| compound | symmetry | system | measured | method | remark | result |
|---|---|---|---|---|---|---|
| NaAu3TiTe4 | P-43m | neutral Na-on-Au antisite, 36-atom cell | - | DFT-HSE06 | - | calculated widest band gap in the vicinity of the Fermi level 1.606 eV; calculated HOMO-LUMO energy gap ΔE_HL 1.606 eV |
| InGa2TeSe2 | #1 | I(Se) center (site 4 of 4), 1 out of 12 | - | r2SCAN+D3(BJ) | - | calculated widest band gap in the vicinity of the Fermi level 0.881 eV; calculated HOMO-LUMO energy gap ΔE_HL 0.000 eV |
| ordered In0.25Ga0.5Al0.25P | #25 | Cd(In) center, 1 out of 4 | - | OFR2 | - | calculated widest band gap in the vicinity of the Fermi level 1.476 eV; calculated HOMO-LUMO energy gap ΔE_HL 0.000 eV |
| chalcopyrite copper aluminum telluride | - | Fe(Cu) center, 1 out of 8 | undoped CuAlTe2 (chalcopyrite, I-42d): band gap = 2.06 eV (300 K) | GW (G0W0@r2SCAN) | doubtful | calculated widest band gap in the vicinity of the Fermi level 0.919 eV |
| ordered Sc0.75In0.25N | #221 | C(N) center (next to 6 Sc), x_C = 3.12% | - | DFT-HSE06 | doubtful: the k-mesh, or the interpolation on it, may be too coarse | calculated widest band gap in the vicinity of the Fermi level 0.734 eV; net magnetic moment of the simulation cell (spin only) 1 μ_B; largest single-site spin moment (m_max) 0.225 μ_B |
| 4H-ZnS | P63mc | - | band gap = 3.85 eV (4H) | DFT-r2SCAN | - | calculated widest band gap in the vicinity of the Fermi level 2.757 eV; calculated HOMO-LUMO energy gap ΔE_HL 2.757 eV |
| MgZn2Te3 | P21 | Cd substituting for Zn (site 1 of 2), 1 in 8 | - | DFT-HSE06 | - | calculated widest band gap in the vicinity of the Fermi level 2.390 eV; calculated HOMO-LUMO energy gap ΔE_HL 2.390 eV |
| Cs2ZnPo2 | C2/c | Cd substituting for Zn, 1 in 6 | - | DFT-HSE06 | - | calculated widest band gap in the vicinity of the Fermi level 2.167 eV; calculated HOMO-LUMO energy gap ΔE_HL 2.167 eV |
| chalcopyrite CuBSe2 | I-42d | S substituting for Se, 1 in 16 | - | rMS-RPBEl | - | calculated widest band gap in the vicinity of the Fermi level 1.613 eV; calculated HOMO-LUMO energy gap ΔE_HL 1.613 eV |
| rocksalt aluminium nitride | - | Li(Al) center, 1 out of 27 | undoped AlN (phase not stated): band gap = 6.2 eV (298 K, second group's measurement, ±0.1 eV, optical absorption) | WC | - | calculated widest band gap in the vicinity of the Fermi level 4.784 eV; calculated HOMO-LUMO energy gap ΔE_HL 0.000 eV |
| Ag2ZnSnS3Te | #1 | - | - | DFT-HSE06 | - | calculated widest band gap in the vicinity of the Fermi level 0.938 eV; calculated HOMO-LUMO energy gap ΔE_HL 0.938 eV |
| Ba7Sb4O | #12 | V(Ba)^{0} center (site 4 of 4), 36-atom supercell | - | DD-RSH-CAM | - | calculated widest band gap in the vicinity of the Fermi level 0.969 eV; net magnetic moment of the simulation cell (spin only) 2 μ_B; largest single-site spin moment (m_max) 0.299 μ_B |
| Mg3Pb4S7 | #166 | - | - | DFT-HSE06 | - | calculated widest band gap in the vicinity of the Fermi level 0.443 eV; calculated HOMO-LUMO energy gap ΔE_HL 0.443 eV |
| CaScAuTe3 | #11 | Mn(Sc) center, 1 out of 4 | - | HSEsol | doubtful: the moment doesn't fit the electron count, so bands are partly filled on this k-mesh | calculated widest band gap in the vicinity of the Fermi level 0.449 eV; calculated HOMO-LUMO energy gap ΔE_HL 0.000 eV; net magnetic moment of the simulation cell (spin only) 4.75 μ_B; largest single-site spin moment (m_max) 4.556 μ_B |
| Pb4S3Se | P-1 | Br substituting for Se, 1 in 4 | - | vdW-DF2 | - | calculated widest band gap in the vicinity of the Fermi level 0.669 eV; calculated HOMO-LUMO energy gap ΔE_HL 0.000 eV |
| LiScIrSb | #216 | Na(Li) center, x_Na = 12.5% | - | DFT-HSE06 | - | calculated widest band gap in the vicinity of the Fermi level 1.376 eV; calculated HOMO-LUMO energy gap ΔE_HL 1.376 eV |